First-principles data

r²SCAN run on In5AgBa (P4/mmm, #123) finished: principal EFG component V_zz at the Ba site = 2.02 ×10²¹ V/m², EFG asymmetry (Ba) = 0.00, Ba NQCC (absolute value) = 11.5 MHz, highest Ba NQR frequency = 5.76 MHz
r²SCAN run on CeNi4PdH7 (F-43m) finished: principal EFG component V_zz at the Ce site = 0.00 ×10²¹ V/m², principal EFG component V_zz at the Ni site = 0.19 ×10²¹ V/m², EFG asymmetry (Ni) = 0.00, Ni NQCC (absolute value) = 0.734 MHz, highest Ni NQR frequency = 0.367 MHz, principal EFG component V_zz at the Pd site = 0.00 ×10²¹ V/m²
r²SCAN+rVV10 run on AgBa8As5 (I-4, #82) finished: principal EFG component V_zz at the Ag site = -0.117 ×10²¹ V/m², EFG asymmetry (Ag) = 0.00
r²SCAN+U run on CoRa3O5 (I4/mcm, #140) finished: principal EFG component V_zz at the Co site = -2.21 ×10²¹ V/m², EFG asymmetry (Co) = 0.00, Co NQCC (absolute value) = 22.4 MHz, highest Co NQR frequency = 4.81 MHz
r²SCAN+rVV10 run on Ag2CsBrCl2 (P21/m, #11) finished: principal EFG component V_zz at the Br site = 14.3 ×10²¹ V/m², EFG asymmetry (Br) = 0.51, Br NQCC (absolute value) = 106 MHz, highest Br NQR frequency = 55.5 MHz
r²SCAN run on Cu5Ni6As (Immm, #71) finished: principal EFG component V_zz at the As site = -3.80 ×10²¹ V/m², EFG asymmetry (As) = 0.00, As NQCC (absolute value) = 28.6 MHz, highest As NQR frequency = 14.3 MHz
r²SCAN+rVV10 run on GaCuI4 (I-4, #82) finished: principal EFG component V_zz at the Cu site = -0.55 ×10²¹ V/m², EFG asymmetry (Cu) = 0.00, Cu NQCC (absolute value) = 2.91 MHz, highest Cu NQR frequency = 1.46 MHz, principal EFG component V_zz at the Ga site = 0.26 ×10²¹ V/m², EFG asymmetry (Ga) = 0.00
r²SCAN+rVV10 run on ordered MgTe0.2Se0.8 (I-4m2, #119) finished: principal EFG component V_zz at the Te site = 9.57 ×10²¹ V/m², EFG asymmetry (Te) = 0.00
r²SCAN+rVV10 run on NpU3Cs3S8 (R-3m, #166) finished: principal EFG component V_zz at the Cs site = -13.6 ×10²¹ V/m², EFG asymmetry (Cs) = 0.60, Cs NQCC (absolute value) = 1.13 MHz, highest Cs NQR frequency = 0.233 MHz
r²SCAN run on In2FeLa (Cmcm, #63) finished: principal EFG component V_zz at the La site = 5.59 ×10²¹ V/m², EFG asymmetry (La) = 0.16, La NQCC (absolute value) = 27.8 MHz, highest La NQR frequency = 5.95 MHz, principal EFG component V_zz at the Fe site = -3.49 ×10²¹ V/m², EFG asymmetry (Fe) = 0.62
r²SCAN run on K2Ga2Sb2O7 (P-3m1) finished: principal EFG component V_zz at the K site = 0.91 ×10²¹ V/m², EFG asymmetry (K) = 0.00, K NQCC (absolute value) = 1.32 MHz, highest K NQR frequency = 0.661 MHz, principal EFG component V_zz at the Ga site = -1.00 ×10²¹ V/m², EFG asymmetry (Ga) = 0.00
r²SCAN run on CuCoY2C (P4/mmm, #123) finished: principal EFG component V_zz at the Cu site = -0.29 ×10²¹ V/m², EFG asymmetry (Cu) = 0.00, Cu NQCC (absolute value) = 1.53 MHz, highest Cu NQR frequency = 0.767 MHz, principal EFG component V_zz at the C site = -2.85 ×10²¹ V/m², EFG asymmetry (C) = 0.00
r²SCAN+U run on Sr3Fe2TiO9 (P-3m1) finished: principal EFG component V_zz at the Fe site = 0.15 ×10²¹ V/m², EFG asymmetry (Fe) = 0.00, principal EFG component V_zz at the Ti site = -0.12 ×10²¹ V/m², EFG asymmetry (Ti) = 0.00, Ti NQCC (absolute value) = 0.721 MHz, highest Ti NQR frequency = 0.155 MHz
r²SCAN run on anhydrous carnotite (VUKO6) finished: principal EFG component V_zz at the K site = -1.73 ×10²¹ V/m², EFG asymmetry (K) = 0.71, K NQCC (absolute value) = 2.52 MHz, highest K NQR frequency = 1.36 MHz, principal EFG component V_zz at the U site = 90.5 ×10²¹ V/m², EFG asymmetry (U) = 0.25
r²SCAN run on ZnV7 (R-3m, #166) finished: principal EFG component V_zz at the Zn site = 1.85 ×10²¹ V/m², EFG asymmetry (Zn) = 0.00, Zn NQCC (absolute value) = 5.46 MHz, highest Zn NQR frequency = 1.64 MHz
r²SCAN run on Cu2NiPS4 (I-4) finished: principal EFG component V_zz at the S site = 17.5 ×10²¹ V/m², EFG asymmetry (S) = 0.05, S NQCC (absolute value) = 29.3 MHz, highest S NQR frequency = 14.7 MHz
r²SCAN+rVV10 run on NbOF3 (niobium oxide trifluoride) (Cmcm, #63) finished: principal EFG component V_zz at the Nb site = -9.47 ×10²¹ V/m², EFG asymmetry (Nb) = 0.18, Nb NQCC (absolute value) = 73.2 MHz, highest Nb NQR frequency = 12.2 MHz, principal EFG component V_zz at the O site = 2.01 ×10²¹ V/m², EFG asymmetry (O) = 0.75
r²SCAN+rVV10 run on Bi2La4PN2 (C2/m, #12) finished: principal EFG component V_zz at the N site = -1.17 ×10²¹ V/m², EFG asymmetry (N) = 0.02, N NQCC (absolute value) = 0.579 MHz, highest N NQR frequency = 0.437 MHz
r²SCAN+rVV10 run on BeYKTe3 (Cmcm, #63) finished: principal EFG component V_zz at the Be site = -0.26 ×10²¹ V/m², EFG asymmetry (Be) = 0.76, Be NQCC (absolute value) = 0.331 MHz, highest Be NQR frequency = 0.181 MHz
r²SCAN run on In3MgSr2 (Fmmm, #69) finished: principal EFG component V_zz at the Mg site = 2.42 ×10²¹ V/m², EFG asymmetry (Mg) = 0.04, Mg NQCC (absolute value) = 11.6 MHz, highest Mg NQR frequency = 3.49 MHz
r²SCAN+U run on FeRb2SbF6 (I4/mmm, #139) finished: principal EFG component V_zz at the Rb site = 1.16 ×10²¹ V/m², EFG asymmetry (Rb) = 0.02, Rb NQCC (absolute value) = 3.74 MHz, highest Rb NQR frequency = 1.87 MHz, principal EFG component V_zz at the Fe site = 13.1 ×10²¹ V/m², EFG asymmetry (Fe) = 0.00
r²SCAN+rVV10 run on C17H17BrO3 (P-1, #2) finished: principal EFG component V_zz at the Br site = 71.8 ×10²¹ V/m², EFG asymmetry (Br) = 0.08, Br NQCC (absolute value) = 536 MHz, highest Br NQR frequency = 268 MHz
r²SCAN+rVV10 run on PdBaAs (P63/mmc, #194) finished: principal EFG component V_zz at the Ba site = -7.79 ×10²¹ V/m², EFG asymmetry (Ba) = 0.00, Ba NQCC (absolute value) = 44.5 MHz, highest Ba NQR frequency = 22.2 MHz, principal EFG component V_zz at the As site = -14.0 ×10²¹ V/m², EFG asymmetry (As) = 0.00
r²SCAN run on La3Ga4Ge (I4/mcm) finished: principal EFG component V_zz at the Ga site = -3.82 ×10²¹ V/m², EFG asymmetry (Ga) = 0.71, Ga NQCC (absolute value) = 15.8 MHz, highest Ga NQR frequency = 8.54 MHz, principal EFG component V_zz at the Ge site = 2.07 ×10²¹ V/m², EFG asymmetry (Ge) = 0.00